[DFT (r2SCAN)] zinc-blende CdS (F-43m): effective hole mass mh* along the direction of largest mass = 0.88 mₑ, vertical energy spacing from the valence band edge to the next band below = 0.00 eV, minimum vertical separation between the two lowest conduction bands near the CBM = 5.00 eV, closest approach in energy of the top valence band to the next lower band around the VBM = 0.00 eV [lab value: CdS (wurtzite, zincblende): hole mass 0.8 m_e (300 K)]
[r2SCAN+rVV10] Rb3AgSn4 (Pmmn) (remark: or more): effective hole mass mh* along the direction of largest mass = 50 mₑ
[DFT (r2SCAN)] Pb2YSbO6 (Fm-3m): effective hole mass mh* along the direction of largest mass = 1.86 mₑ, vertical energy spacing from the valence band edge to the next band below = 0.04 eV, minimum energy separation to the next conduction band for states near the CBM = 1.76 eV, closest approach in energy of the top valence band to the next lower band around the VBM = 0.00 eV
[DFT (r2SCAN)] GeIBr (Pmmn): effective hole mass mh* along the direction of largest mass = 1.14 mₑ, vertical energy spacing from the valence band edge to the next band below = 0.15 eV, minimum energy separation to the next conduction band for states near the CBM = 0.00 eV, closest approach in energy of the top valence band to the next lower band around the VBM = 0.00 eV, average in-plane hole effective mass (r2SCAN) = 0.31 mₑ
[r2SCAN+rVV10] InCrS3 (R3c): effective hole mass mh* along the direction of largest mass = 2.88 mₑ, vertical energy spacing from the valence band edge to the next band below = 0.10 eV, minimum energy separation to the next conduction band for states near the CBM = 0.00 eV, closest approach in energy of the top valence band to the next lower band around the VBM = 0.00 eV
[DFT (r2SCAN)] KMn2AsSe (I4mm): effective hole mass mh* along the direction of largest mass = 46.04 mₑ, vertical energy spacing from the valence band edge to the next band below = 0.81 eV, minimum energy separation to the next conduction band for states near the CBM = 0.06 eV, closest approach in energy of the top valence band to the next lower band around the VBM = 0.43 eV
[DFT (r2SCAN)] double perovskite Cs2AgSbCl6 (Fm-3m): effective hole mass mh* along the direction of largest mass = 0.479 mₑ, vertical energy spacing from the valence band edge to the next band below = 1.28 eV, heaviest directional mass among electrons and holes = 0.48 mₑ, larger of the electron and hole density-of-states effective masses = 1.32 mₑ
[r2SCAN+rVV10] orthorhombic InS: effective hole mass mh* along the direction of largest mass = 0.93 mₑ, vertical energy spacing from the valence band edge to the next band below = 1.00 eV, minimum energy separation to the next conduction band for states near the CBM = 0.63 eV, closest approach in energy of the top valence band to the next lower band around the VBM = 0.56 eV, electron DOS effective mass m*_DOS (limited) = 0.54 mₑ
[DFT (r2SCAN)] Cu2HgI4 (P-42m): effective hole mass mh* along the direction of largest mass = 1.49 mₑ, hole density-of-states effective mass = 2.39 mₑ, vertical energy spacing from the valence band edge to the next band below = 0.02 eV, closest approach in energy of the top valence band to the next lower band around the VBM = 0.00 eV, heaviest directional mass among electrons and holes = 1.49 mₑ, larger of the electron and hole density-of-states effective masses = 2.39 mₑ
[r2SCAN+rVV10] LiHoS2 (R-3m): effective hole mass mh* along the direction of largest mass = 2.21 mₑ, hole density-of-states effective mass = 2.57 mₑ, vertical energy spacing from the valence band edge to the next band below = 0.22 eV, closest approach in energy of the top valence band to the next lower band around the VBM = 0.06 eV
[DFT (PBE)] Rb2Sn2Te3 (I213): effective hole mass mh* along the direction of largest mass = 0.92 mₑ, hole density-of-states effective mass = 0.82 mₑ, vertical energy spacing from the valence band edge to the next band below = 1.02 eV, closest approach in energy of the top valence band to the next lower band around the VBM = 0.86 eV, conduction-band complexity factor = 6.4
[r2SCAN+rVV10] CrSe (P42/mmc): effective hole mass mh* along the direction of largest mass = 1.33 mₑ, vertical energy spacing from the valence band edge to the next band below = 0.39 eV, minimum energy separation to the next conduction band for states near the CBM = 0.06 eV, closest approach in energy of the top valence band to the next lower band around the VBM = 0.30 eV
[r2SCAN+rVV10] CaMg2Sb2 (P-3m1): effective hole mass mh* along the direction of largest mass = 0.75 mₑ, vertical energy spacing from the valence band edge to the next band below = 0.17 eV, minimum energy separation to the next conduction band for states near the CBM = 0.99 eV, closest approach in energy of the top valence band to the next lower band around the VBM = 0.09 eV, electron DOS effective mass m*_DOS (limited) = 1.10 mₑ
[DFT (r2SCAN)] malayaite (CaSnSiO5): effective hole mass mh* along the direction of largest mass = 21.96 mₑ, vertical energy spacing from the valence band edge to the next band below = 0.45 eV, minimum energy separation to the next conduction band for states near the CBM = 2.56 eV, closest approach in energy of the top valence band to the next lower band around the VBM = 0.27 eV
[r2SCAN+rVV10] InGaS3 (R3m): effective hole mass mh* along the direction of largest mass = 18.75 mₑ, vertical energy spacing from the valence band edge to the next band below = 0.21 eV, minimum energy separation to the next conduction band for states near the CBM = 2.11 eV, closest approach in energy of the top valence band to the next lower band around the VBM = 0.00 eV, absolute CBM offset between spin channels = 0.00 eV, depth of the highest opposite-spin valence state below the valence band maximum = 0.00 eV
[r2SCAN+rVV10] alpha-BiBr (C2/m): effective hole mass mh* along the direction of largest mass = 2.57 mₑ, vertical energy spacing from the valence band edge to the next band below = 0.10 eV, minimum energy separation to the next conduction band for states near the CBM = 0.01 eV, closest approach in energy of the top valence band to the next lower band around the VBM = 0.03 eV, averaged effective mass of the heavier carrier type (electron or hole) = 0.62 mₑ